Nb2WCN2 (space group Amm2, #38) (+3% [010]/[001] shear strain) was studied in PBEsol, where its density of electronic states g(E) within roughly 0.2 eV on either side of the Fermi level equals 0.180 states/eV per atom, its elastic strain energy equals 5.840 meV atom⁻¹ and its shear stress τ equals 6.001 GPa.
Within PBEsol, Ni6Cu2C (space group Fm-3m, #225) is found to have a resistivity ρ at 300 K of 6.9 micro-ohm cm.